r2SCAN meta-GGA predicts that Ti_Zr (site 2 of 2) in Rh₁₂Zr₃Sc (P4/mmm) (site fraction 1/6) has a lattice constant a of 3.908 Å, a lattice constant c of 15.64 Å, a mean distance from the doped site to its 12 nearest neighbours of 2.723 Å and a change in volume per atom of -0.980 %.
MACE-MPA-0 (machine-learned potential) gives IrSrSi (P4/nmm) (remark: doubtful: it relaxed to a cell whose proportions differ from the given one's by over 8%) a lowest optical phonon at the zone centre (negative if imaginary) of 90.72 cm⁻¹.